Calculated properties

Task: estimate the rVV10 result for Ba2TlNbO6 (I4/m).
Answer: E_form -2.54 eV atom⁻¹